First-principles data

compound	symmetry	case	measured	method	formation energy [eV/atom]
ScIrAl4GeSi	R3m	-	-	r2SCAN meta-GGA	-0.59
Ca3CuGa2P3S	R-3m	-	-	r2SCAN meta-GGA	-1.19
monoclinic V₅Nb₅K₆O₂₈	Cm, monoclinic	-	-	r2SCAN meta-GGA	-2.68
monoclinic zirconium titanate	P2/c, monoclinic	-	ZrTiO4 (Pbcn): formation enthalpy -2024.1 kJ/mol (298 K)	r2SCAN meta-GGA	-3.53
cubic Os₇Hf₄Ge₆	Im3̄m, cubic	-	-	r2SCAN meta-GGA	-0.49
orthorhombic H₂SiCO	I2₁2₁2₁, orthorhombic	-	-	r2SCAN+rVV10	-1.06
tetragonal Ga₃Ni₅B₂	P4/mbm, tetragonal	-	-	r2SCAN meta-GGA	-0.21
Nb6SiSb	Pm-3	-	-	r2SCAN meta-GGA	-0.36
orthorhombic Rb₂NO₂Br	Pbca, orthorhombic	-	-	HSE06+D3	-1.29
monoclinic Ti₆BiLa₅Sb₆O₃₆	C2, monoclinic	-	-	HSE06 hybrid DFT	-2.58
rhombohedral CuGdO₃	R3̄c, rhombohedral	-	-	r2SCAN meta-GGA	-2.20
triclinic IrIn₁₉Bi₁₂O₄₈	P1, triclinic	-	-	r2SCANh	-1.49
hexagonal Al₂₃LuB₄₈	P6/mmm, hexagonal	-	-	r2SCAN meta-GGA	-0.07
rhombohedral Pa₂Cr₂O₁₁	R3̄m, rhombohedral	-	-	r2SCAN meta-GGA	-2.70
Na2Tl2V2O7	P-3	-	-	r2SCAN meta-GGA	-2.15
Na8GdGa6Ge5O24(CH4)(BH4)	P2	-	-	r2SCAN meta-GGA	-1.71
tetragonal Pd₈Ti	I4/mmm, tetragonal	-	-	r2SCAN meta-GGA	-0.36
cubic InCsF₃	Fm3̄m, cubic	-	-	r2SCAN meta-GGA	-2.73
monoclinic CoMnB₈	P2/m, monoclinic	-	-	r2SCAN meta-GGA	-0.13
tetragonal PdK₂Si₅S₁₂	P4/n, tetragonal	-	-	r2SCAN meta-GGA	-0.90
rhombohedral Mo₃NH₃	R3̄m, rhombohedral	nonmagnetic calculation	-	r2SCAN meta-GGA	-0.09
tetragonal Cd₇Mg₈AgTe₁₆	P4̄, tetragonal	-	-	r2SCAN meta-GGA	-0.76
cubic Ti₁₃Mg₃C₈	Pm3̄m, cubic	-	-	r2SCAN meta-GGA	-0.63
trigonal Ga₃Ca₃Ge₃O₁₄	P321, trigonal	-	-	r2SCAN meta-GGA	-2.28
cubic indium sulfide	Ia3̄, cubic	-	In2S3 (I41/amd): formation enthalpy -356 kJ/mol	r2SCAN+rVV10	-0.72
monoclinic Ca₃Li₄Si₂N₆	C2/m, monoclinic	-	-	r2SCAN meta-GGA	-1.15
hexagonal Ga₃Au₃Zr₂Cs	P6̄m2, hexagonal	-	-	r2SCAN+rVV10	-0.54
orthorhombic Pt₂Nb	Immm, orthorhombic	-	-	r2SCAN meta-GGA	-0.77
monoclinic ScMn₄N₅	C2/m, monoclinic	-	-	r2SCAN meta-GGA	-0.87
trigonal Hf₂GaInSe₆	P3m1, trigonal	-	-	r2SCAN+rVV10	-1.17
Hg13Se2	C2/m	no spin	-	r2SCAN+rVV10	0.00
triclinic TiVO₄F·H₂O	P1, triclinic	-	-	r2SCAN+D4	-2.34